Simulation summary

Crystal, Symmetry, Theory, net magnetization [μB/atom]
orthorhombic MoNiB, Pnma, DFT (r2SCAN), 0.00
cubic W17Re12, I-43m, DFT (r2SCAN), 0.00
tetragonal PaNb7B8O32, I-42m, r2SCANh, 0.00
MgCdAs4, P21/c, DFT (r2SCAN), 0.00
orthorhombic CaSc2O4, Cmcm, DFT (r2SCAN), 0.00
trigonal BiTe2, P-3m1, rev-vdW-DF2, 0.00
triclinic TlBi11O6F24, P1, r2SCAN+rVV10, 0.00
ZrTe2, P63mc, r2SCAN+rVV10, 0.00
tetragonal EuNi2As2, P4/nmm, DFT (r2SCAN), 0.00
Rh5Cd2SiB2, P4/mbm, DFT (LDA), 0.00
orthorhombic BaLu2Te4, Pnma, HSEsol, 0.00
orthorhombic CaCdFeGaO5, P2_12_12_1, r2SCAN+U, 0.00
orthorhombic TaOsIr, Pnma, DFT (r2SCAN), 0.00
tetragonal GaAl5Sb2As4, P-4m2, r2SCAN+rVV10, 0.00
monoclinic YCo3O6, C2/m, DFT (r2SCAN), 0.00
tetragonal Na2Ba3Bi2Zn2Zr2O7, I4/mmm, DFT (r2SCAN), 0.00